Compound & Space group & System & Functional & Remark & Seebeck coefficient at 600 K (doping 1e+18 per cm³) [μV/K] & Seebeck coefficient at 600 K (doping 1e+19 per cm³) [μV/K] & Seebeck coefficient at 600 K (doping 1e+20 per cm³) [μV/K] & Seebeck coefficient at 600 K (doping 1e+21 per cm³) [μV/K] \\
\hline
ordered Ga$_{0.5}$Al$_{1.5}$O$_3$ & P$\bar{1}$ & p-type transport & r2SCAN+SOC & - & 756 & 558 & 360 & 171 \\
hexagonal Li$_2$O$_2$ & - & p-type transport & r2SCAN+SOC & - & 850 & 652 & 454 & 257 \\
Ho2O2Se & P-3m1 & holes & r2SCAN+SOC & - & 583 & 386 & 199 & 73 \\
BaNb2O6 & C2221 & holes & r2SCAN+SOC & The holes are so heavy that they may hop rather than move in bands, which the calculation assumes & 784 & 586 & 388 & 191 \\
bixbyite In2O3 & Ia-3 & holes & HSE06+SOC & The holes are so heavy that they may hop rather than move in bands, which the calculation assumes & 858 & 660 & 461 & 263 \\
K$_2$AuBi & Cmcm & conduction-band electrons & HSE06+SOC & - & -511 & -317 & -155 & -68 \\
SrLaAgSeS$_2$ & Cmcm & p-type transport & r2SCAN+SOC & - & 682 & 485 & 292 & 122 \\
arsenopyrite-type RuSbS & - & p-type transport & HSE06+SOC & - & 651 & 454 & 270 & 125 \\